Computed values

LDA run on Mo3N2 [R3m] finished: calculated band gap = 0.0 eV